Calculated properties

| formula | symmetry | functional | remark | result |
|---|---|---|---|---|
| ThScSb | #129 | r2SCAN+rVV10 | - | theoretical density 8.16 g cm⁻³; ΔE vs. competing phases -14 meV atom⁻¹; cohesive energy 5.30 eV/atom; DOS at E_F 0.63 per eV per atom |
| MgFe3B8O16 | #5 | r2SCAN+U | the magnetic order is undecided | net spin moment 0.14 μB per atom |